Task: estimate the HSE06 result for Cd on Ga's site next to Zn on Ga's site in wurtzite GaN [P63mc] (in its lowest form at each charge) (remark: the pair may not be bound; not checked against measurements).
Answer: relaxation volume in charge state -2 with the Fermi level at the valence band maximum 11.2 Å3, relaxation volume of the defect with charge -2, electron chemical potential at the CBM -1.0 Å3, dE_f/dε_∥ ((001) biaxial strain, tension positive, charge state -2, E_F = E_VBM) -174 meV/%, lowest slope of formation energy vs. tensile strain among defect orientations, uniaxial stress along [100], charge -2, Fermi level at the valence band maximum -60 meV/% and maximum strain derivative of the defect formation energy over orientations, uniaxial tension along [100], charge state -2, Fermi level at the VBM -57 meV/%

Q: What does r2SCAN give for a lanthanum atom occupying an aluminum lattice site (La_Al) in cubic ordered Ga0.875Al0.125As [F-43m] (ordered phase of the alloy)?
A: The nearest-neighbour distance d_NN of La (neighbour: As), charge 0 is 2.76 angstrom and the off-center displacement of La (charge state 0) is 1.12 angstrom.